First-principles data

We ran PBEsol on rescaled r2SCAN geometries on an extra O atom in amorphous Zr41Si11N48 (mean over cells, without zero-point energy) (remark: not checked against measurements; a most stable site has a host atom moved to another place, and a lower one may have been missed; the glass itself settled at a site, which makes this unsure; a site's energy may be too low, if the glass itself settled; a learned potential made the glass) and found that its energy change per atom on dissolving from triplet O2 gas into the most stable site is -4.91 eV.

We ran RPBE on rescaled r2SCAN geometries on one oxygen atom introduced into the amorphous Ni50Ta50 structure (not ZPE-corrected, mean across cells) (remark: not checked against measurements; the glass itself settled at a site, which makes this unsure; a most stable site has a host atom moved to another place, and a lower one may have been missed; a learned potential made the glass) and found that its energy change per atom on dissolving from triplet O2 gas into the most stable site is -3.27 eV.

When one carbon atom introduced into the amorphous Ta50N32O18 structure (not ZPE-corrected, mean across cells) is calculated with r2SCAN (remark: not checked against measurements; a most stable site has a host atom moved to another place, and a lower one may have been missed; a cell of the glass isn't fully settled; a learned potential made the glass), the heat of solution per atom at the most favorable site, relative to diamond is -1.10 eV.

We ran r2SCAN on one chlorine atom introduced into the amorphous Ru80P20 structure (single cell, most stable site, Ru neighbors at 2.30, 2.30, 2.37, 2.37, 2.59, 2.93 Å, ZPE not included) (remark: not checked against measurements; a learned potential made the glass) and found that its incorporation energy per atom at the most stable site (Cl2 gas reference) is 2.06 eV.